Computed values

r²SCAN+rVV10 gives GeSe in R-3m an elastic tensor component C$_{11}$ of 121 GPa, an elastic tensor component C$_{12}$ of 30.3 GPa, an elastic tensor component C$_{13}$ of 11.4 GPa, an elastic tensor component C$_{33}$ of 26.6 GPa, an elastic tensor component C$_{44}$ of 10.6 GPa and an elastic tensor component C$_{14}$ of 5.1 GPa.
r²SCAN predicts that CuMgP in Pnma, no. 62 has an elastic tensor component C$_{44}$ of 56.7 GPa, an elastic tensor component C$_{55}$ of 60.4 GPa and an elastic tensor component C$_{66}$ of 35.4 GPa.
r²SCAN gives ZnMn4S8 in F-43m an elastic tensor component C$_{11}$ of 86.3 GPa, an elastic tensor component C$_{12}$ of 52.3 GPa and an elastic tensor component C$_{44}$ of 39.8 GPa.
r²SCAN+U predicts that Sr3Cr2HfO9 in C2 has an elastic tensor component C$_{46}$ of -5.3 GPa.
r²SCAN+U gives CrInO$_6$Ta in P4$_2$nm, no. 102 an elastic tensor component C$_{11}$ of 273 GPa, an elastic tensor component C$_{12}$ of 185 GPa, an elastic tensor component C$_{13}$ of 165 GPa, an elastic tensor component C$_{33}$ of 409 GPa, an elastic tensor component C$_{44}$ of 48.5 GPa and an elastic tensor component C$_{66}$ of 208 GPa.
r²SCAN predicts that La$_2$PtSn$_3$ in Cm, no. 8 has an elastic tensor component C$_{44}$ of 32.5 GPa, an elastic tensor component C$_{55}$ of 22.2 GPa, an elastic tensor component C$_{66}$ of 31.4 GPa, an elastic tensor component C$_{15}$ of -8.3 GPa, an elastic tensor component C$_{25}$ of 8.9 GPa and an elastic tensor component C$_{35}$ of 1.4 GPa.
r²SCAN gives Ga$_2$LaMg$_2$ in I4/mmm, no. 139 an elastic tensor component C$_{11}$ of 108 GPa, an elastic tensor component C$_{12}$ of 33.8 GPa, an elastic tensor component C$_{13}$ of 35.5 GPa, an elastic tensor component C$_{33}$ of 104 GPa, an elastic tensor component C$_{44}$ of 55.3 GPa and an elastic tensor component C$_{66}$ of 48.2 GPa.
r²SCAN predicts that CaGeRu in P4/nmm, no. 129 has an elastic tensor component C$_{11}$ of 156 GPa, an elastic tensor component C$_{12}$ of 48.6 GPa, an elastic tensor component C$_{13}$ of 43.9 GPa, an elastic tensor component C$_{33}$ of 83.7 GPa, an elastic tensor component C$_{44}$ of 32.7 GPa and an elastic tensor component C$_{66}$ of 74.2 GPa.
r²SCAN predicts that C$_4$Hf$_3$Ta in R$\bar{3}$m, no. 166 has an elastic tensor component C$_{11}$ of 548 GPa, an elastic tensor component C$_{12}$ of 125 GPa, an elastic tensor component C$_{13}$ of 134 GPa, an elastic tensor component C$_{33}$ of 537 GPa, an elastic tensor component C$_{44}$ of 219 GPa and an elastic tensor component C$_{14}$ of -13.8 GPa.
r²SCAN+rVV10 gives C$_{22}$H$_{18}$CuLu$_2$N$_2$O$_{18}$ in P$\bar{1}$, no. 2 an elastic tensor component C$_{24}$ of 1.7 GPa, an elastic tensor component C$_{25}$ of 3.1 GPa, an elastic tensor component C$_{26}$ of -0.1 GPa, an elastic tensor component C$_{34}$ of 0.3 GPa, an elastic tensor component C$_{35}$ of 7.8 GPa and an elastic tensor component C$_{36}$ of 4.2 GPa.
r²SCAN predicts that Ba$_2$In$_3$Zn in Cm, no. 8 has an elastic tensor component C$_{11}$ of 65.0 GPa, an elastic tensor component C$_{12}$ of 18.1 GPa, an elastic tensor component C$_{13}$ of 14.4 GPa, an elastic tensor component C$_{22}$ of 70.0 GPa, an elastic tensor component C$_{23}$ of 21.1 GPa and an elastic tensor component C$_{33}$ of 65.1 GPa.
r²SCAN+U gives CrF$_5$SZn in P1, no. 1 an elastic tensor component C$_{11}$ of 38.3 GPa, an elastic tensor component C$_{12}$ of 16.7 GPa, an elastic tensor component C$_{13}$ of 4.0 GPa, an elastic tensor component C$_{22}$ of 70.4 GPa, an elastic tensor component C$_{23}$ of 21.3 GPa and an elastic tensor component C$_{33}$ of 79.4 GPa.
r²SCAN gives CuMg$_3$Rh$_4$ in Pmmm, no. 47 an elastic tensor component C$_{11}$ of 200 GPa, an elastic tensor component C$_{12}$ of 113 GPa, an elastic tensor component C$_{13}$ of 113 GPa, an elastic tensor component C$_{22}$ of 253 GPa, an elastic tensor component C$_{23}$ of 63.4 GPa and an elastic tensor component C$_{33}$ of 253 GPa.
r²SCAN gives As$_4$Pd$_4$TiZr$_2$ in Pm, no. 6 an elastic tensor component C$_{46}$ of 0.7 GPa.
r²SCAN+rVV10 gives C$_{24}$H$_{26}$Co in P$\bar{1}$, no. 2 an elastic tensor component C$_{24}$ of -1.2 GPa, an elastic tensor component C$_{25}$ of -1.9 GPa, an elastic tensor component C$_{26}$ of -2.1 GPa, an elastic tensor component C$_{34}$ of -3.2 GPa, an elastic tensor component C$_{35}$ of -0.9 GPa and an elastic tensor component C$_{36}$ of 1.6 GPa.
r²SCAN+U predicts that O$_7$V$_3$ in C2/c, no. 15 has an elastic tensor component C$_{11}$ of 121 GPa, an elastic tensor component C$_{12}$ of 43.8 GPa, an elastic tensor component C$_{13}$ of 37.6 GPa, an elastic tensor component C$_{22}$ of 281 GPa, an elastic tensor component C$_{23}$ of 62.8 GPa and an elastic tensor component C$_{33}$ of 142 GPa.
r²SCAN predicts that Cu$_5$Pd$_6$Te in Immm, no. 71 has an elastic tensor component C$_{11}$ of 224 GPa, an elastic tensor component C$_{12}$ of 153 GPa, an elastic tensor component C$_{13}$ of 108 GPa, an elastic tensor component C$_{22}$ of 173 GPa, an elastic tensor component C$_{23}$ of 147 GPa and an elastic tensor component C$_{33}$ of 210 GPa.
r²SCAN predicts that AlMg$_2$Si in P2$_1$/m, no. 11 has an elastic tensor component C$_{11}$ of 112 GPa, an elastic tensor component C$_{12}$ of 36.6 GPa, an elastic tensor component C$_{13}$ of 50.7 GPa, an elastic tensor component C$_{22}$ of 146 GPa, an elastic tensor component C$_{23}$ of 26.0 GPa and an elastic tensor component C$_{33}$ of 60.0 GPa.
r²SCAN gives IrO$_{12}$P$_3$Ta in P1, no. 1 an elastic tensor component C$_{44}$ of 56.1 GPa, an elastic tensor component C$_{55}$ of 59.8 GPa, an elastic tensor component C$_{66}$ of 51.8 GPa, an elastic tensor component C$_{14}$ of -3.2 GPa, an elastic tensor component C$_{15}$ of -3.0 GPa and an elastic tensor component C$_{16}$ of 3.8 GPa.
r²SCAN+rVV10 gives C$_{27}$H$_{34}$N$_6$RuSi$_3$ in R3, no. 146 an elastic tensor component C$_{15}$ of 0.2 GPa.
r²SCAN gives Au$_2$Ba$_2$Sn in Immm, no. 71 an elastic tensor component C$_{44}$ of 15.6 GPa, an elastic tensor component C$_{55}$ of 24.3 GPa and an elastic tensor component C$_{66}$ of 19.9 GPa.
r²SCAN gives K$_2$B$_4$O$_5$(OH)$_4$·H$_2$O in P$\bar{1}$, no. 2 an elastic tensor component C$_{44}$ of 15.2 GPa, an elastic tensor component C$_{55}$ of 12.1 GPa, an elastic tensor component C$_{66}$ of 13.6 GPa, an elastic tensor component C$_{14}$ of -1.7 GPa, an elastic tensor component C$_{15}$ of -4.3 GPa and an elastic tensor component C$_{16}$ of 1.0 GPa.
r²SCAN+rVV10 predicts that As$_6$LaY$_5$ in C2/m, no. 12 has an elastic tensor component C$_{11}$ of 150 GPa, an elastic tensor component C$_{12}$ of 39.9 GPa, an elastic tensor component C$_{13}$ of 52.9 GPa, an elastic tensor component C$_{22}$ of 151 GPa, an elastic tensor component C$_{23}$ of 53.2 GPa and an elastic tensor component C$_{33}$ of 137 GPa.
r²SCAN predicts that Hf3Nb3Al2 in Pmmm has an elastic tensor component C$_{11}$ of 196 GPa, an elastic tensor component C$_{12}$ of 93.6 GPa, an elastic tensor component C$_{13}$ of 134 GPa, an elastic tensor component C$_{22}$ of 203 GPa, an elastic tensor component C$_{23}$ of 98.3 GPa and an elastic tensor component C$_{33}$ of 175 GPa.
r²SCAN predicts that CaV2O6 in C2/c has an elastic tensor component C$_{44}$ of 9.0 GPa, an elastic tensor component C$_{55}$ of 18.3 GPa, an elastic tensor component C$_{66}$ of 39.9 GPa, an elastic tensor component C$_{15}$ of -7.0 GPa, an elastic tensor component C$_{25}$ of -3.0 GPa and an elastic tensor component C$_{35}$ of -1.3 GPa.
r²SCAN+rVV10 gives C$_9$H$_{10}$N$_3$O$_9$Sm in P$\bar{1}$, no. 2 an elastic tensor component C$_{24}$ of -2.4 GPa, an elastic tensor component C$_{25}$ of -0.6 GPa, an elastic tensor component C$_{26}$ of 12.1 GPa, an elastic tensor component C$_{34}$ of -2.5 GPa, an elastic tensor component C$_{35}$ of -2.5 GPa and an elastic tensor component C$_{36}$ of 3.5 GPa.
r²SCAN gives Co$_2$V$_2$Y in I4/mmm, no. 139 an elastic tensor component C$_{11}$ of 234 GPa, an elastic tensor component C$_{12}$ of 132 GPa, an elastic tensor component C$_{13}$ of 107 GPa, an elastic tensor component C$_{33}$ of 183 GPa, an elastic tensor component C$_{44}$ of 59.3 GPa and an elastic tensor component C$_{66}$ of 75.2 GPa.
r²SCAN predicts that As$_3$Ni$_4$SbSr$_2$ in P$\bar{4}$m2, no. 115 has an elastic tensor component C$_{11}$ of 143 GPa, an elastic tensor component C$_{12}$ of 70.4 GPa, an elastic tensor component C$_{13}$ of 71.8 GPa, an elastic tensor component C$_{33}$ of 154 GPa, an elastic tensor component C$_{44}$ of 48.5 GPa and an elastic tensor component C$_{66}$ of 39.7 GPa.
r²SCAN predicts that FeTa2Se4 in C2/m has an elastic tensor component C$_{46}$ of -0.4 GPa.
r²SCAN+rVV10 gives Bi$_2$Se$_2$Te in Immm, no. 71 an elastic tensor component C$_{44}$ of 5.4 GPa, an elastic tensor component C$_{55}$ of 27.4 GPa and an elastic tensor component C$_{66}$ of 16.9 GPa.
r²SCAN gives Ba$_3$PdZn in P2$_1$/m, no. 11 an elastic tensor component C$_{44}$ of 8.9 GPa, an elastic tensor component C$_{55}$ of 8.4 GPa, an elastic tensor component C$_{66}$ of 5.5 GPa, an elastic tensor component C$_{15}$ of 0.1 GPa, an elastic tensor component C$_{25}$ of 0.2 GPa and an elastic tensor component C$_{35}$ of -2.1 GPa.
r²SCAN predicts that NiP$_6$Ru in C2/m, no. 12 has an elastic tensor component C$_{44}$ of 101 GPa, an elastic tensor component C$_{55}$ of 109 GPa, an elastic tensor component C$_{66}$ of 99.3 GPa, an elastic tensor component C$_{15}$ of -5.6 GPa, an elastic tensor component C$_{25}$ of -0.3 GPa and an elastic tensor component C$_{35}$ of 6.3 GPa.